{"formula": "gaseous SiCl2(NH2)2⁻", "case": "doublet, anion of: diaminodichlorosilane", "xc": "ωB97X-D3(BJ)", "remark": "the ion is at best metastable", "zero-point energy [eV]": 1.512}